Simulation summary

Holes in TlClO4 [Pnma] was studied in HSE06 + SOC, where its maximum power factor per unit relaxation time (PF/τ) at room temperature equals 8.3 ×10¹⁰ W/(m K² s), its maximum power factor per unit relaxation time (PF/τ) at 600 K equals 17 ×10¹⁰ W/(m K² s) and its maximum power factor per unit relaxation time (PF/τ) at 900 K equals 25 ×10¹⁰ W/(m K² s).

P-type carriers in orthorhombic Ga2Se3 was studied in HSE06 + SOC, where its maximum power factor per unit relaxation time (PF/τ) at room temperature equals 11 ×10¹⁰ W/(m K² s), its maximum power factor per unit relaxation time (PF/τ) at 600 K equals 24 ×10¹⁰ W/(m K² s) and its maximum power factor per unit relaxation time (PF/τ) at 900 K equals 35 ×10¹⁰ W/(m K² s).

Within r2SCAN + SOC, p-type carriers in monoclinic TeSe3O9 [Cc] (remark: The holes are so heavy that they may hop rather than move in bands, which the calculation assumes) is found to have a maximum power factor per unit relaxation time (PF/τ) at room temperature of 3.5 ×10¹⁰ W/(m K² s), a maximum power factor per unit relaxation time (PF/τ) at 600 K of 2.6 ×10¹⁰ W/(m K² s) and a maximum power factor per unit relaxation time (PF/τ) at 900 K of 2.5 ×10¹⁰ W/(m K² s).

Within HSE06 + SOC, holes in PbS2 [Pa-3] is found to have a maximum power factor per unit relaxation time (PF/τ) at room temperature of 5.4 ×10¹⁰ W/(m K² s), a maximum power factor per unit relaxation time (PF/τ) at 600 K of 16 ×10¹⁰ W/(m K² s) and a maximum power factor per unit relaxation time (PF/τ) at 900 K of 30 ×10¹⁰ W/(m K² s).

Within HSE06 + SOC, mobile electrons in trigonal BaB12H12 [P31c] is found to have a maximum S²σ/τ at room temperature for abs(S) ≥ 100 μV/K of 6.4 ×10¹⁰ W/(m K² s).

Electrons in MgInAlS4 [I-4] was studied in r2SCAN + SOC, where its maximum S²σ/τ at 900 K for abs(S) ≥ 100 μV/K equals 11 ×10¹⁰ W/(m K² s).

Within r2SCAN + SOC, mobile electrons in alpha-PtO2 [P-3m1] is found to have a maximum power factor per unit relaxation time (PF/τ) at room temperature of 27 ×10¹⁰ W/(m K² s), a maximum power factor per unit relaxation time (PF/τ) at 600 K of 74 ×10¹⁰ W/(m K² s) and a maximum power factor per unit relaxation time (PF/τ) at 900 K of 110 ×10¹⁰ W/(m K² s).

Within HSE06 + SOC, mobile electrons in tetragonal InPS4 [I-4] is found to have a maximum power factor per unit relaxation time (PF/τ) at room temperature of 9.8 ×10¹⁰ W/(m K² s), a maximum power factor per unit relaxation time (PF/τ) at 600 K of 25 ×10¹⁰ W/(m K² s) and a maximum power factor per unit relaxation time (PF/τ) at 900 K of 33 ×10¹⁰ W/(m K² s).

Within HSE06 + SOC, holes in HgCdTe2 [P-4m2] is found to have a maximum power factor per unit relaxation time (PF/τ) at room temperature of 5.1 ×10¹⁰ W/(m K² s), a maximum power factor per unit relaxation time (PF/τ) at 600 K of 14 ×10¹⁰ W/(m K² s) and a maximum power factor per unit relaxation time (PF/τ) at 900 K of 28 ×10¹⁰ W/(m K² s).

Within HSE06 + SOC, p-type carriers in cubic Cs2AgBiCl6 is found to have a maximum power factor per unit relaxation time (PF/τ) at room temperature of 15 ×10¹⁰ W/(m K² s), a maximum power factor per unit relaxation time (PF/τ) at 600 K of 36 ×10¹⁰ W/(m K² s) and a maximum power factor per unit relaxation time (PF/τ) at 900 K of 51 ×10¹⁰ W/(m K² s).

Within r2SCAN + SOC, p-type carriers in monoclinic CdV2O6 [C2/m] is found to have a maximum power factor per unit relaxation time (PF/τ) at room temperature of 26 ×10¹⁰ W/(m K² s), a maximum power factor per unit relaxation time (PF/τ) at 600 K of 30 ×10¹⁰ W/(m K² s) and a maximum power factor per unit relaxation time (PF/τ) at 900 K of 31 ×10¹⁰ W/(m K² s).

Within r2SCAN + SOC, p-type carriers in rhombohedral TiTa(PO4)3 [R3c] (remark: The holes are so heavy that they may hop rather than move in bands, which the calculation assumes) is found to have a maximum power factor per unit relaxation time (PF/τ) at room temperature of 8.4 ×10¹⁰ W/(m K² s), a maximum power factor per unit relaxation time (PF/τ) at 600 K of 9.8 ×10¹⁰ W/(m K² s) and a maximum power factor per unit relaxation time (PF/τ) at 900 K of 11 ×10¹⁰ W/(m K² s).

Within HSE06 + SOC, p-type carriers in orthorhombic La2SnO5 [Pbam] is found to have a maximum power factor per unit relaxation time (PF/τ) at room temperature of 11 ×10¹⁰ W/(m K² s), a maximum power factor per unit relaxation time (PF/τ) at 600 K of 21 ×10¹⁰ W/(m K² s) and a maximum power factor per unit relaxation time (PF/τ) at 900 K of 25 ×10¹⁰ W/(m K² s).

Within r2SCAN + SOC, mobile electrons in orthorhombic Ag2SnGeS4 [Pmn2_1] is found to have a maximum power factor per unit relaxation time (PF/τ) at room temperature of 27 ×10¹⁰ W/(m K² s), a maximum power factor per unit relaxation time (PF/τ) at 600 K of 58 ×10¹⁰ W/(m K² s) and a maximum power factor per unit relaxation time (PF/τ) at 900 K of 72 ×10¹⁰ W/(m K² s).

Mobile electrons in tetragonal Ag2HgSiSe4 [I-42m] was studied in HSE06 + SOC, where its maximum power factor per unit relaxation time (PF/τ) at room temperature equals 1.4 ×10¹⁰ W/(m K² s), its maximum power factor per unit relaxation time (PF/τ) at 600 K equals 3.9 ×10¹⁰ W/(m K² s) and its maximum power factor per unit relaxation time (PF/τ) at 900 K equals 11 ×10¹⁰ W/(m K² s).

P-type carriers in 1T-PtS2 [P-3m1] was studied in r2SCAN + SOC (remark: The undoped crystal's own electrons and holes change the coefficient by 10 μV/K or more up to 10¹⁸ per cm³ at 600 K and up to 10¹⁹ at 900 K, and the second set's often at heavier doping and lower temperature too. Those values, of which some even have their sign reversed, hang on the gap, and on giving electrons and holes the same relaxation time. r2SCAN usually makes a gap too narrow. HSE06 gives these bands a gap of 1.29 eV), where its maximum power factor per unit relaxation time (PF/τ) at room temperature equals 25 ×10¹⁰ W/(m K² s), its maximum power factor per unit relaxation time (PF/τ) at 600 K equals 57 ×10¹⁰ W/(m K² s) and its maximum power factor per unit relaxation time (PF/τ) at 900 K equals 96 ×10¹⁰ W/(m K² s).